{"formula": "GaRu₃", "sg": "Fm-3m", "xc": "BEEF-vdW", "remark": "without LO-TO splitting", "highest-frequency Γ mode without LO–TO splitting [cm⁻¹]": 201}
{"formula": "Al₄As₃P", "sg": "Amm2", "xc": "DFT (PBEsol)", "remark": "without LO-TO splitting", "highest-frequency Γ mode without LO–TO splitting [cm⁻¹]": 400}
{"formula": "C₃H₆N₈O₆", "sg": "P-1", "case": "P = 1 GPa", "xc": "rVV10", "remark": "without LO-TO splitting", "highest-frequency Γ mode without LO–TO splitting [cm⁻¹]": 3492}
{"formula": "Mg₂O₈Zr₃", "sg": "C2/m", "xc": "SevenNet-l3i5 (machine-learned potential)", "remark": "without LO-TO splitting", "highest-frequency Γ mode without LO–TO splitting [cm⁻¹]": 638}
{"formula": "AgAl₃Eu", "sg": "I4mm", "xc": "PET-OMat-S (machine-learned potential)", "remark": "without LO-TO splitting", "highest-frequency Γ mode without LO–TO splitting [cm⁻¹]": 313}
{"formula": "HfPt₂S₈Sn", "sg": "C2/m", "xc": "PET-OMat-S (machine-learned potential)", "remark": "without LO-TO splitting", "highest-frequency Γ mode without LO–TO splitting [cm⁻¹]": 333}
{"formula": "Br₅ClGeRb₂", "sg": "I4mm", "xc": "PET-OMat-S (machine-learned potential)", "remark": "without LO-TO splitting", "highest-frequency Γ mode without LO–TO splitting [cm⁻¹]": 263}
{"formula": "BeCdO₄Sn", "sg": "I-4", "xc": "SevenNet-0+D3(BJ) (machine-learned potential)", "remark": "without LO-TO splitting", "highest-frequency Γ mode without LO–TO splitting [cm⁻¹]": 731}